Simulation summary

With PBEsol + Landauer transport, we obtain for Ta at the Σ9 (114)[1-10] symmetric tilt grain boundary in bcc Mo (substituting for Mo, 1.19 solute atoms per nm²) (remark: the same calculation in r2SCAN missed its lab check on pure metals' clean boundaries; may not be converged) a RA_doped − RA_clean of -0.018 fΩ m², a resistance-area product of 0.821 fΩ m², an electron reflection coefficient R (mean) of 51.1 % and a G/A (Landauer) of 0.6217 ×10¹⁵ S/m².